Calculated properties

LAK + Boltzmann transport with a constant mean free path run on Rh8Ca3B6 [Fmmm], r2SCAN structure, axes a < b < c (remark: the same calculation in r2SCAN missed its lab check) finished: weak-field ordinary Hall coefficient at 295 K with the magnetic field along the a axis = 8.47 ×10⁻¹⁰ m³/C, low-field ordinary Hall constant at 295 K for a field applied along the b direction (positive if hole-like) = 0.777 ×10⁻¹⁰ m³/C, low-field ordinary Hall coeff. (295 K, B ∥ c, n-type negative) = 1.33 ×10⁻¹⁰ m³/C, directional mean of the ordinary Hall coefficient for ωcτ ≪ 1 at 295 K (RH < 0 for electrons) = 3.52 ×10⁻¹⁰ m³/C
RPBE//rev-vdW-DF2 run on CH3NCH adsorbed on Si-terminated TaSi2(10-12) (remark: the same calculation in rev-vdW-DF2 missed its lab check) finished: formation energy referenced to gas-phase CH4, NH3 and H2 = 2.81 eV
DFT (r2SCAN) run on Mn at the Σ3 (112)[1-10] symmetric tilt grain boundary in fcc Rh, substituting on the most compressed Rh site, one solute atom per 0.71 nm² (remark: this method missed its lab check) finished: E_seg vs. substitutional solute in bulk Rh (E_seg < 0: segregation favored) = 0.05 eV
rev-vdW-DF2 run on α-cristobalite SiO2(101) with 4.9 single silanols per nm², ordered monolayer of the aminosilane C15H35NOSi (O-H* + R-SiMe2(NMe2) → O-SiMe2R* + HNMe2, R = 11-hydroxyundecyl), 2.45 molecules per nm², 2 per cell (remark: this kind of calculation missed its lab check; such tilts were far too large) finished: mean chain tilt from the substrate normal = 62 °